Crystal, Case, Theory, Remark, Result
wurtzite Al0.67Sc0.33N with Zn on 2.08% of the cation sites and Si on 2.08% of the cation sites, "stress-free, one quasi-random Al30Sc16SiZnN48 cell", LDA, the same calculation in HSE06 missed its lab check, computed band gap (counting any defect levels) 3.04 eV
bare alpha-Al2O3 (0001), "surface Al atom (bonded to 3 O, and to O of the adsorbate; 0.4 Å above the adsorbate-free surface's top heavy atom) beside intact adsorbed AlMe2(OiPr), coverage 0.73 per nm²", r2SCAN ΔSCF on r2SCAN+rVV10 geometries, "its lab check passed, but had no case like this; its calibration, in a metal, may not carry over; at best metastable, as a reacted form is lower", binding energy E_b of the aluminum 2p3/2 level with respect to the vacuum level of the surface without adsorbates (calibrated to one measured line) 78.88 eV
amorphous In-Ga-Zn oxide (In:Ga:Zn = 5:1:6), "O atom (bonded to 2 In and 2 Zn at 1.97 to 2.25 Å), defect-free, quenched sample 1", r2SCAN, such values missed their lab check; a learned potential made the glass, ¹⁷O QCC (C_Q) -2.20 MHz; asymmetry η_Q of the quadrupole coupling tensor 0.66
gaseous AsMe2(SMe), name: (methanethiolato)dimethylarsine, ωB97X-D3(BJ), -, zero-point vibrational energy 3.108 eV
Co substituting for Al at the Σ3 (111)[1-10] symmetric tilt grain boundary in CsCl-type NiAl, 3.52 solute atoms per nm², PBEsol, -, magnetic moment of the Co solute 1.32 Bohr magnetons
wurtzite GaN with Be on 8.33% of the cation sites and Si on 8.33% of the cation sites, "stress-free, one quasi-random Ga40Be4Si4N48 cell", HSE06, not checked against measurements, longitudinal acoustic velocity along c (open circuit) 8.37 km/s
otherwise H-covered Si(001)-2×1 with unrebonded SB steps, "reaction SiH2Cl2(g) → SiH2Cl* + Cl* (dissociative adsorption) at two neighbouring atoms of a step's edge (bare Si and bare Si), 4.73 nm² cell", transition-state theory on HSE06-D3(BJ)//r2SCAN+rVV10, r2SCAN+rVV10 missed its lab check on barriers; a spin crossing wasn't calculated, "log₁₀ of the rate of crossing the barrier from the gas, per free site, in s⁻¹, at p = 1 Torr and T = 400 °C 3.2; log₁₀ of the rate of crossing the barrier from the gas, per free site, in s⁻¹, at p = 1 Torr and T = 600 °C 2.8; log₁₀ of the rate of crossing the barrier from the gas, per free site, in s⁻¹, at p = 1 Torr and T = 800 °C 2.6; log₁₀ of the rate of crossing the barrier from the gas, per free site, in s⁻¹, at p = 1 Torr and T = 1000 °C 2.5; log k (base 10, s⁻¹) referenced to the adsorbed state, T = 400 °C 10.6; log k (base 10, s⁻¹) referenced to the adsorbed state, T = 600 °C 10.9"
bare ruthenium(0001), "reaction Ru(tmm)(CO)3 → Ru(tmm)(CO)2* + CO* (Ru(tmm)(CO)3 = tricarbonyl(trimethylenemethane)ruthenium) at a full inhibitor layer of pyridine (bound by pyridine → pyridine*; 2.5 per nm²), less one molecule per cell,, 1.57 nm² cell", r2SCAN+rVV10, -, atoms-in-molecules (AIM) charge of the reacting C atom at the transition state 0.40 e